Calculations on a lanthanum-for-barium substitution (LaBa) in Ba2NbTiO6 (P4/mmm) (25% La doping) with DFT-PBE yield a lattice parameter along the a axis of 4.072 Å, a unit cell dimension c of 8.121 Å, a mean distance between the dopant and its 12 nearest neighbours of 2.838 Å and a relative change in volume per atom of -0.935 %.
Calculations on RuIr (P-6m2) with DFT-PBEsol yield a lattice parameter along the a axis of 2.708 Å, a unit cell dimension c of 4.307 Å, a crystal density of 17.81 g/cc, a mean nearest-neighbour distance of 2.661 Å and a shortest interatomic distance d_min of 2.661 Å.
With DFT-PBEsol, we obtain for a gold-for-silver substitution (AuAg) (site 3 of 5) in Ag5CuSn2 (Pm) (20% Au doping) a lattice parameter along the a axis of 5.038 Å, a cell parameter along the b axis of 4.727 Å, a unit cell dimension c of 5.889 Å, a mean distance between the dopant and its 12 nearest neighbours of 2.926 Å and a relative change in volume per atom of 0.222 %.
With DFT-PBE, we obtain for TiGeSi (C2/c) a lattice parameter along the a axis of 4.933 Å, a cell parameter along the b axis of 8.467 Å, a unit cell dimension c of 4.995 Å, a crystal density of 5.431 g/cc, a mean nearest-neighbour distance of 2.588 Å and a conventional unit-cell parameter β of 119.4 °.
Calculations on B substituting for Si in ZnSnSi2O7 (C2) (1 in 6) with DFT-PBEsol yield a lattice parameter along the a axis of 6.545 Å, a cell parameter along the b axis of 8.250 Å, a unit cell dimension c of 4.670 Å, a mean distance between the dopant and its 4 nearest neighbours of 1.474 Å and a relative change in volume per atom of -1.911 %.
With DFT-PBE, we obtain for CrTiS4 (Cmmm) a lattice parameter along the a axis of 8.042 Å, a cell parameter along the b axis of 8.087 Å and a unit cell dimension c of 3.439 Å.
With DFT-PBE, we obtain for SnSi2Ge3 (P3m1) a lattice parameter along the a axis of 4.101 Å and a unit cell dimension c of 10.07 Å.
Calculations on Sb substituting for S in Cd3SSe2 (P-3m1) (1 in 4) with DFT-PBEsol yield a lattice parameter along the a axis of 3.965 Å, a unit cell dimension c of 9.738 Å, a mean distance between the dopant and its 6 nearest neighbours of 2.867 Å and a relative change in volume per atom of 2.793 %.
With DFT-PBEsol, we obtain for ScAlN2 (R-3m) a lattice parameter along the a axis of 3.023 Å, a unit cell dimension c of 29.54 Å, a crystal density of 4.260 g/cc, a mean nearest-neighbour distance of 2.120 Å and a shortest interatomic distance d_min of 2.077 Å.
With DFT-PBE, we obtain for NaCuAs (P63/mmc) a lattice parameter along the a axis of 4.063 Å and a unit cell dimension c of 8.827 Å.
Calculations on Pt4Pd (C2/m) with DFT-PBEsol yield a lattice parameter along the a axis of 9.170 Å, a cell parameter along the b axis of 2.763 Å, a unit cell dimension c of 6.766 Å, a crystal density of 19.74 g/cc, a mean nearest-neighbour distance of 2.744 Å and a conventional unit-cell parameter β of 119.5 °.
Calculations on F substituting for O (6-fold site) in BaSrTi2O6 (I4mm) (1 in 18) with DFT-PBEsol yield a lattice parameter along the a axis of 5.563 Å, a unit cell dimension c of 7.955 Å, a mean nearest-neighbor distance dNN of the dopant site of 2.154 Å and a relative change in volume per atom of 0.225 %.
With r2SCAN+D3(BJ), we obtain for an antimony-for-molybdenum substitution (SbMo) (site 2 of 4) in Mo4S3Se3Te2 (P3m1) (25% Sb doping) a lattice parameter along the a axis of 3.400 Å, a unit cell dimension c of 26.21 Å, a mean distance between the dopant and its 6 nearest neighbours of 2.616 Å and a relative change in volume per atom of 6.326 %.
Calculations on an indium-for-tungsten substitution (In_W) in WVS4 (P-6m2) (1 in every 4 substituted) with PBE+D3(BJ) yield a lattice parameter along the a axis of 3.222 Å, a unit cell dimension c of 11.75 Å, a mean distance between the dopant and its 6 nearest neighbours of 2.548 Å and a relative change in volume per atom of 4.007 %.
With rVV10, we obtain for SnGeSe2 (Pmc21) a lattice parameter along the a axis of 4.088 Å, a cell parameter along the b axis of 4.560 Å, a unit cell dimension c of 11.55 Å, a crystal density of 5.386 g/cc, a mean nearest-neighbour distance of 2.664 Å and a mean layer spacing of 5.778 Å.
With DFT-PBEsol, we obtain for a cobalt-for-silicon substitution (CoSi) (next to 4 Si) in GeSi3 (P-4m2) (1 in every 24 substituted) a lattice parameter along the a axis of 3.873 Å, a unit cell dimension c of 5.431 Å, a mean distance between the dopant and its 4 nearest neighbours of 2.210 Å and a relative change in volume per atom of -1.292 %.
With DFT-PBEsol, we obtain for BaSr2Hf3O9 (P4/mmm) a lattice parameter along the a axis of 4.115 Å and a unit cell dimension c of 12.35 Å.
Calculations on B2NP (R3m) with DFT (r2SCAN) yield a lattice parameter along the a axis of 2.908 Å and a unit cell dimension c of 14.42 Å.
Calculations on a gallium-for-aluminum substitution (GaAl) in InAlP2 (P-4m2) (1 in every 8 substituted) with DFT-PBE yield a lattice parameter along the a axis of 4.044 Å, a unit cell dimension c of 5.739 Å, a mean distance between the dopant and its 4 nearest neighbours of 2.413 Å and a relative change in volume per atom of 0.056 %.
Calculations on Mg6AuAg (P4/mmm) with DFT-PBEsol yield a lattice parameter along the a axis of 4.258 Å and a unit cell dimension c of 8.438 Å.
With DFT-PBEsol, we obtain for InAlN2 (P3m1) a lattice parameter along the a axis of 3.307 Å and a unit cell dimension c of 5.449 Å.
Calculations on C14 Mg2Y (P6_3/mmc) with DFT (r2SCAN) yield a lattice parameter along the a axis of 6.043 Å and a unit cell dimension c of 9.855 Å. Experimentally, it has a = 6.037 Å (MgZn2 type).
Calculations on Ga2AsSb (P3m1) with DFT (r2SCAN) yield a lattice parameter along the a axis of 4.162 Å, a unit cell dimension c of 6.875 Å, a crystal density of 5.412 g/cc, a mean nearest-neighbour distance of 2.512 Å and an avg. distance from As to its 4 NNs of 2.510 Å.
Calculations on Cs2HF (R-3m) with DFT-PBEsol yield a lattice parameter along the a axis of 4.301 Å and a unit cell dimension c of 21.22 Å.